PET-MAD-S 1.6 (machine-learned potential) predicts that Sc2HfZr3Al6 (Imm2, orthorhombic) (Imm2 order with 67% unlike pairs) has an energy per atom referenced to the Imm2-ordered phase with 33% unlike pairs of -4.499 meV per atom.